Calculated properties

formula  symmetry  theory  result  experiment
Ni2PtO4  Cmmm, orthorhombic  r2SCAN meta-GGA  maximum local moment m_max 1.61 Bohr magnetons; magnetization 0.00 T; FM stabilisation energy against the most favourable competing order -133 meV per magnetic atom  -
Tl2HgBr4  Pbam, orthorhombic  r2SCAN+rVV10  bulk modulus B 21 GPa  -
RbSr3Sn3Cl13  R3  the Bethe-Salpeter equation (on r2SCAN's bands)  Bethe-Salpeter binding energy Eb of the first singlet exciton 0.939 eV; first bright exciton energy above S1 0.000 meV; energy difference ΔE between the first non-dark singlet state and the lowest singlet state 0.000 meV; total oscillator strength of the first bright excitonic transition 0.48 per nm³; oscillator strength of the first bright exciton along its strongest polarization direction 1.5 per nm³; energy of the lowest singlet exciton relative to the lowest triplet 755.3 meV  -
NbFe2P2  I4/mmm, tetragonal  DFT (PBEsol)  average volume per atom 11.9 Å³ per atom  -
NiSO4  Cmcm  r2SCAN meta-GGA  D_calc 4.03 g/cm³; cohesive energy Ec 4.57 eV per atom  density 4.01 g/cm³ (orthorhombic (I), X-ray density, X-ray diffraction)
CrPSe2S  Fdd2, orthorhombic  DFT (PBE)  formation energy from the elements -0.34 eV per atom  -
NaO2  Pnnm, orthorhombic  r2SCAN meta-GGA  D_calc 2.31 g/cm³; E_compound − E_competing phases -45 meV per atom; cohesive energy Ec 3.11 eV per atom  density 2.25 g/cm³ (marcasite type (III), below -77 C)
CsNaFe2S4  P21, monoclinic  r2SCAN meta-GGA  magnetization M 0.00 μB per atom  -
Sr2SeIBr  P21/m, monoclinic  DFT (PBE)  D_calc 3.71 g/cm³; E_compound − E_competing phases 15 meV per atom; cohesive energy Ec 3.69 eV per atom  -
K2UTaO6  Fm-3m, cubic  r2SCAN meta-GGA  maximum local moment m_max 0.90 Bohr magnetons; magnetization 0.00 T; FM stabilisation energy against the most favourable competing order -1 meV per magnetic atom  -
KScSe2  R-3m, rhombohedral  mBJ  computed mBJ band gap indirectness (E_dir − Eg) 0.47 eV  -
MnO2  I4/m, tetragonal  r2SCAN+U  bulk modulus B 139 GPa  MnO2 (phase not stated): bulk modulus 340 GPa (polycrystal, adiabatic, Birch-Murnaghan fit, initial density 4.31 g/cm3, shock-wave Hugoniot)
CsRbZrI6  P-4n2, tetragonal  r2SCAN+rVV10  magnetization M 0.00 μB per atom  -
RbMn2PO  I4mm, tetragonal  r2SCAN+rVV10  maximum local moment m_max 3.58 Bohr magnetons; magnetization 0.00 T; FM stabilisation energy against the most favourable competing order -555 meV per magnetic atom  -
Lu3RhAg2Al3  P-62m, hexagonal  r2SCAN meta-GGA  formation energy from the elements -0.59 eV per atom  -
Li2MnSe2  Ibam, orthorhombic  r2SCAN+rVV10  average volume per atom 21.4 Å³ per atom  -